Simulation summary

Q: What does r²SCAN+SOC give for SnSi₆C₂Ge₅ in P1?
A: The density of states within about 0.4 eV of the Fermi level is 0.084 states/eV per atom.

Q: What does r²SCAN+SOC give for NbTi2SiC4 in Pm (remark: doubtful: the cells may differ in a second way, such as a distortion that only some of them made, so their differences needn't come from the stated change)?
A: The density of states within about 0.4 eV of the Fermi level is 0.361 states/eV per atom.

Task: estimate the optB88-vdW result for Irᵢ[0] in IrIn₂ in Fm3̄m (24-atom host supercell).
Answer: density of states within about 0.4 eV of the Fermi level 0.439 states/eV per atom

Task: estimate the DFT (PBEsol) result for Niᵢ[0] in PdNiIn₄ in Fmmm (24-atom host supercell).
Answer: density of states within about 0.4 eV of the Fermi level 0.448 states/eV per atom